Simulation summary

LaAg2Bi2 (space group P4/nmm), (001) surface
functional: r²SCAN+rVV10
work function: 3.74 eV

CaRhZn<sub>2</sub> (space group Pnma, orthorhombic)
functional: r2SCAN meta-GGA
net moment: 0.00 μB/atom

CaO<sub>6</sub>P<sub>2</sub> (space group P2<sub>1</sub>/c, monoclinic)
functional: r2SCAN meta-GGA
density: 2.86 g/cm³
energy above competing phases: -12 meV/atom
cohesive energy: 5.60 eV/atom
experiment: density = 2.872 g/cm³ (monoclinic, crystalline polyphosphate fibre)

S<sub>4</sub>SiSr<sub>2</sub> (space group P2<sub>1</sub>/m, monoclinic)
functional: r²SCAN+rVV10, without spin-orbit coupling, over all directions
mean electron mass: 0.93 m_e

L21 Ag<sub>2</sub>InSc
functional: r²SCAN+rVV10
shear modulus: 31 GPa
Young's modulus: 84 GPa

cubic perovskite SrCoO3 (space group Pm-3m)
functional: r2SCAN meta-GGA
bulk modulus: 158 GPa

TeOF2 (space group P21)
functional: r²SCAN+rVV10
density: 5.16 g/cm³
energy above competing phases: -6 meV/atom
cohesive energy: 3.65 eV/atom

Cd(NO<sub>3</sub>)(OH)·H<sub>2</sub>O (space group Pbca, orthorhombic)
functional: HSE06+D3
computed band gap: 5.29 eV

Ba<sub>3</sub>O<sub>9</sub>Sc<sub>4</sub> (space group R-3, rhombohedral)
functional: r2SCAN meta-GGA
net moment: 0.00 μB/atom

I<sub>7</sub>SeTa<sub>3</sub> (space group P6<sub>3</sub>mc, hexagonal)
functional: r²SCAN+rVV10
volume: 30.9 Å³/atom

InNaSe<sub>4</sub>Sn (space group I-4, tetragonal)
functional: r2SCAN meta-GGA
electronic permittivity by r2SCAN: 5.35

HfN<sub>6</sub>Y<sub>5</sub> (space group C2/m, monoclinic)
functional: r2SCAN meta-GGA
shear modulus: 140 GPa
Young's modulus: 335 GPa

Be<sub>2</sub>N<sub>2</sub>Sr (space group I4/mcm, tetragonal)
functional: r2SCAN meta-GGA
shear modulus: 75 GPa
Young's modulus: 184 GPa

Bi<sub>8</sub>Se<sub>3</sub> (space group R-3m, rhombohedral)
functional: rev-vdW-DF2
volume: 32.5 Å³/atom

UZrC2 (space group R-3m), no spin
functional: r2SCAN meta-GGA
energy of formation: -0.63 eV/atom

stannite Cu<sub>2</sub>GeS<sub>4</sub>Zn (space group I-42m, tetragonal), Ru<sub>Cu</sub>
functional: r²SCAN, against HSE06's band edges
defect's donor level, below the conduction-band bottom: 0.93 eV
defect's acceptor level, above the valence-band top: 1.49 eV
defect's deepest level, from the nearer band edge: 0.71 eV